Simulation summary

pyrochlore-type scandium pyrosilicate, magnesium incorporated on the scandium sublattice (Mg_Sc) | r²SCAN with HSE06 band edges (remark: further charges may be stable) | no. of unpaired e⁻ (charge 0) 1 | no. of unpaired e⁻ (charge -1) 0.00
Mg2CdSe3 [Cc], cadmium vacancy (V_Cd) | r²SCAN+rVV10 with HSE06 band edges | no. of unpaired e⁻ (charge +2) 0.00 | no. of unpaired e⁻ (charge -1) 1 | no. of unpaired e⁻ (charge -2) 0.00
Y3ScO6 [R-3], interstitial oxygen (O_i) | r²SCAN with HSE06 band edges | no. of unpaired e⁻ (charge +1) 1 | no. of unpaired e⁻ (charge 0) 0.00 | no. of unpaired e⁻ (charge -2) 0.00
K3VO3S [P21/m], Mn on V's site | r²SCAN with HSE06 band edges (remark: further charges may be stable) | no. of unpaired e⁻ (charge +1) 1 | no. of unpaired e⁻ (charge 0) 2 | no. of unpaired e⁻ (charge -1) 3
zinc-blende GaAs [F-43m], Zr on Ga's site | r²SCAN with HSE06 band edges | no. of unpaired e⁻ (charge +1) 0.00 | no. of unpaired e⁻ (charge 0) 1
SrSeO3 (strontium selenite) [P21/m], sodium incorporated on the strontium sublattice (Na_Sr) | r²SCAN with HSE06 band edges (remark: further charges may be stable) | no. of unpaired e⁻ (charge 0) 1 | no. of unpaired e⁻ (charge -1) 0.00
ordered BeSn0.5Ge0.5P2 [I-4], antimony incorporated on the tin sublattice (Sb_Sn) | r²SCAN with HSE06 band edges (remark: further charges may be stable) | no. of unpaired e⁻ (charge +1) 0.00 | no. of unpaired e⁻ (charge 0) 1
CsTeSe3 [P21/c], antimony incorporated on the selenium sublattice (Sb_Se), site 4e at 0.45 0.2 0.58 | r²SCAN+rVV10 with HSE06 band edges | no. of unpaired e⁻ (charge +1) 0.00 | no. of unpaired e⁻ (charge 0) 1 | no. of unpaired e⁻ (charge -1) 0.00
Li8Nb2O9 [P-1], oxygen vacancy (V_O), site 2i at 0.42 0.36 0.06 | r²SCAN with HSE06 band edges (remark: further charges may be stable) | no. of unpaired e⁻ (charge +2) 0.00 | no. of unpaired e⁻ (charge +1) 1 | no. of unpaired e⁻ (charge 0) 0.00
C16H12N2O8 [P-1], sulfur incorporated on the oxygen sublattice (S_O), site 2i at 0.25 0.5 0.7 | r²SCAN+rVV10 with HSE06 band edges | no. of unpaired e⁻ (charge +1) 1 | no. of unpaired e⁻ (charge 0) 0.00
tetragonal rutile tin(IV) oxide, beryllium incorporated on the tin sublattice (Be_Sn) | r²SCAN with HSE06 band edges | no. of unpaired e⁻ (charge +2) 0.00 | no. of unpaired e⁻ (charge +1) 1 | no. of unpaired e⁻ (charge 0) 0.00 | no. of unpaired e⁻ (charge -1) 1 | no. of unpaired e⁻ (charge -2) 0.00
1T-stannic selenide [P-3m1], gallium incorporated on the tin sublattice (Ga_Sn) | r²SCAN+rVV10 with HSE06 band edges | no. of unpaired e⁻ (charge +1) 0.00 | no. of unpaired e⁻ (charge 0) 1 | no. of unpaired e⁻ (charge -1) 0.00